Computed values

crystal & space group & case & functional & result \\
\hline
Sn₃Na₈ & R-3m, no. 166 & - & DFT (r2SCAN) & rigidity modulus 12 GPa; E 29 GPa \\
Ni₂Sr₃O₅ & Immm, no. 71 & - & r2SCAN+U & volume per atom 14 Å³ per atom \\
MoSi2-type Al₂Os & - & - & HSE06+D3 & volume per atom 13 Å³ per atom \\
Al₁₀MgO₁₆ & R3m, no. 160 & - & hybrid DFT (HSE06) & theoretical VBM–CBM gap 6.6 eV \\
Fe₃B₂ & P4/mbm, no. 127 & - & DFT (r2SCAN) & net magnetic moment μ 1.4 μB/atom \\
SnZrSe₄ & Imm2, no. 44 & - & phonons at Γ and the response to a field (r2SCAN) & ε_static as supplied to AMSET 19.6; ħω_po 18 meV \\
BaS₂ & C2/c, no. 15 & - & the Bethe-Salpeter equation for an X-ray absorption spectrum (on r2SCAN's bands) & BSE-calculated cross-section σ at the first peak of the sulfur K-edge NEXAFS spectrum 0.32 Mb \\
Mo₃Nb₄Ti & P4/mmm, no. 123 & (112) surface plane & DFT (r2SCAN) & surface energy per unit area 2.6 J m-2 \\